Formula & Space group & Case & Theory & Remark & Result \\
\hline
alpha-GeTe & - & Sc$_{Ge}$ defect, at the chemical-potential limit giving the lowest formation energy, Δμ(Sc) = -3.48 eV, Δμ(Ge) = 0 eV (elemental references) & r2SCAN+rVV10 with HSE06 band edges + a hydrogenic model with r2SCAN's band mass & not checked against measurements & formation energy at the VBM for charge state 0 1.26 eV \\
a-Al$_2$O$_3$ between two TiN(001) contacts & - & Al atom (bonded to 6 O at 1.87 to 2.19 Å; 3.9 Å into the amorphous Al2O3 from the electrode's outer plane) in a stack & LAK ΔSCF on r2SCAN geometries & atoms' shifts narrowly missed their lab check; one small model of the interface; the stack has a lower, rebuilt form; the oxide's binding energies are probably too high & Al 2p core-electron binding energy (CEBE) from the Fermi level, with one-line calibration to experiment 76.34 eV \\
w-Al$_{0.67}$Sc$_{0.33}$N:In with In at 8.33% of cation sites & - & zero pressure, one Al$_{28}$Sc$_{16}$In$_4$N$_{48}$ SQS & r2SCAN+rVV10 & - & mean Born effective charge of Al, ⊥ c 2.65 e; mean c-axis Born effective charge of Al 2.75 e; mean Born effective charge of Sc, ⊥ c 2.99 e; mean c-axis Born effective charge of Sc 3.26 e; mean Born effective charge of In, ⊥ c 2.69 e; mean c-axis Born effective charge of In 3.00 e \\
B2 PdIn & - & crystal structure from r2SCAN & HSE06 & - & Fermi velocity averaged over the Fermi surface 13.7 ×10⁵ m/s \\
gas-phase ion-pair formation e⁻ + NbMe3 → NbMe2⁺ + CH3⁻ + e⁻ & - & - & B2GP-PLYP-D3(BJ)//ωB97X-D3(BJ) & not checked against measurements & thermodynamic energy threshold E$_{thr}$ at 0 K 9.40 eV \\
bare rutile TiO2(110) & - & surface Ti atom (bonded to 5 O, and to O of the adsorbate; 1.2 Å below the adsorbate-free surface's top heavy atom) beside the adsorbed product of the step MoO2Cl2 → MoO2Cl* + Cl*, coverage 0.87 per nm² & r2SCAN on r2SCAN+rVV10 geometries & the product may have lower forms & Bader atomic charge q(Ti) in the electronic ground state 2.33 e; Bader atomic charge q(Ti) in the core-hole final state, hole charge counted 2.11 e \\
methylated a-SiO$_2$ (SiOCH model) with 2.8 Si-CH$_3$ and 1.4 OH per nm² & - & reaction O-H* + Ru(C6H6)(chd) → O-Ru(C6H6)(chd·H)* (Ru(C6H6)(chd) = (benzene)(1,3-cyclohexadiene)ruthenium) at a full inhibitor layer of bis(dimethylamino)dimethylsilane (bound by SiMe2(NMe2)2 + H* → SiC4H12N* + C2H7N; 0.7 per nm²), lateral cell area: 1.45 nm² & HSE06-D3(BJ)//r2SCAN+rVV10 & not checked against measurements; one patch of a glass that a learned potential made; the slab may have a lower form & ΔE, separated reactants → adsorbed products -0.12 eV \\
slab model of the orthorhombic Pca21 Hf$_{0.5}$Zr$_{0.5}$O$_2$ (111) surface (free-standing, 5 cation layers) & - & polar c axis, alternating Hf and Zr planes, under -1.5% biaxial strain, clean surfaces & r2SCAN+rVV10 & not checked against measurements & bulk in-plane stress parallel to the 7.04 Å cell axis at the film's strain (negative if compressive) -5.99 GPa; in-plane σ$_{bulk}$ perpendicular to the 7.04 Å cell edge at the same strain (σ > 0 in tension) -6.85 GPa; σ$_{12}$ magnitude for bulk material strained to match the film (axis 1 along the 7.04 Å cell edge, axis 2 in-plane) 0.53 GPa \\
rhombohedral Sb2Te3 & R-3m & interstitial Cu & DD-RSH-CAM & - & shortest Cu–Te bond length, q = +1 2.58 angstrom \\
ScCl$_2$* + H* → ScCl* + HCl* on Al$_3$Sc(111) (Al/Sc termination) & - & - & r2SCAN+rVV10//rev-vdW-DF2 & this method puts whole depositions too far uphill & reaction energy with each species adsorbed separately 2.82 eV \\
gas-phase reaction Zr(N(CH3)2)3Cp → Zr(N(CH3)2)2Cp + N(CH3)2 & - & - & rev-vdW-DF2//PBE0-D3(BJ) & not checked against measurements & molar enthalpy of reaction at 298 K 339.8 kJ/mol \\
diamond cubic Si & Fd-3m & interstitial H next to interstitial O, charge 0, spin 1/2, about Cs symmetry, nucleus: Si with 1 H at 1.72 Å and 3 Si at 2.32 Å, with the most spin & PBEsol on HSE06 geometries & this charge is never the stable one; probably depends on the cell's size & net unpaired spin inside the atomic Voronoi polyhedron 0.141 electrons \\